First-principles data

Crystal	System	Functional	S (300 K, doping 1e+18 cm⁻³) [μV/K]	S (300 K, doping 1e+19 cm⁻³) [μV/K]	S (300 K, doping 1e+20 cm⁻³) [μV/K]
enstatite (MgSiO$_3$)	electron transport	r²SCAN + spin-orbit coupling	-387	-199	-62